DFT results

| crystal | symmetry | case | experiment | theory | result |
|---|---|---|---|---|---|
| Na2TaNbO6 | R3 | - | - | HSE06 | calculated band gap 5.89 eV |
| Be2CdGe5As2Te2 | P-4m2 | - | - | r²SCAN | shear modulus 39 GPa; Young's modulus 98 GPa |
| full-Heusler AlMnNi$_2$ | - | (110) surface plane | - | RPBE | adsorption energy of H by RPBE -0.59 eV; adsorption energy of N by RPBE -0.49 eV; adsorption energy of H less that of N by RPBE -0.11 eV |
| orthorhombic MgLi$_2$Br$_4$ | Fmmm, #69 | - | - | r²SCAN | electronic permittivity by r2SCAN 3.25 |
| tetragonal AlIn$_4$As$_5$ | I-4, #82 | (312) surface plane | - | r²SCAN | surface energy 0.63 J/m² |
| orthorhombic Sn$_4$Pt | Ccce, #68 | (010) surface plane | - | r²SCAN | surface energy 0.44 J/m² |
| monoclinic Ru$_3$CsO$_6$ | P2$_1$/m, #11 | - | - | r²SCAN | energy of formation -1.21 eV per atom |
| β-NaFeO2-type InLiS$_2$ | - | - | band gap 3.57 eV (orthorhombic, direct) | PBE0 | calculated band gap 4.03 eV |
| Li6Nb5WOF35 | P1 | - | - | optB86b-vdW | energy of formation -3.15 eV per atom |
| hexagonal Zr$_2$Sc$_6$KN$_9$ | P6$_3$/mmc, #194 | - | - | r²SCAN | volume 12.3 Å³ per atom |
| α-Al$_2$O$_3$ | - | (0001) surface plane | Al2O3 (R-3c): mean surface energy 1 J/m² (from equilibrium with liquid nickel, sessile drop) | r²SCAN | surface energy 1.88 J/m² |
| ZrIrSi | Pnma | - | - | r²SCAN | bulk modulus 215 GPa |